DFT results

- wurtzite CuI in P63mc, +1.6% uniaxial strain along [0001], other dimensions held: GFN1-xTB (tight binding) energy relative to the unstrained cell 2.088 meV/atom, uniaxial stress, positive in tension 1.425 GPa
- gray selenium (Se), (11-20) in-plane biaxial strain of -1%: PBE+D3(BJ) energy relative to the unstrained cell 1.238 meV/atom, mean in-plane stress, positive in tension -0.781 GPa
- AlN3Sc2 in No. 15, (100) in-plane biaxial strain of +0.5%: PBEsol energy relative to the unstrained cell 0.671 meV/atom, mean in-plane stress, positive in tension 2.581 GPa
- HfMoTe4, 2D sheet, ε_biax = +1.6% in plane: PBEsol energy relative to the unstrained cell 4.461 meV/atom, mean in-plane stress, positive in tension 1.212 N/m
- C2N4Nb3Zr3 in No. 99, under biaxial strain of +3% in the (001) plane, other dimensions fixed: PET-MAD-S 1.6 (machine-learned potential) energy relative to the unstrained cell 35.95 meV/atom, mean in-plane stress, positive in tension 15.85 GPa
- Bi2Se in P-3m1, +2.4% biaxial strain in the (10-10) plane, other dimensions held: SevenNet-l3i5 (machine-learned potential) energy relative to the unstrained cell 8.165 meV/atom, mean in-plane stress, positive in tension 1.556 GPa
- ordered BaZr0.5Ti0.5O3 in No. 225, (110) in-plane biaxial strain of +1.6%: PBE energy relative to the unstrained cell 7.054 meV/atom, mean in-plane stress, positive in tension 4.818 GPa
- Fe2MnNi9 in No. 164, ε_[11-20] = +3%, uniaxial: MEAM (force field) energy relative to the unstrained cell 6.237 meV/atom, uniaxial stress, positive in tension 5.664 GPa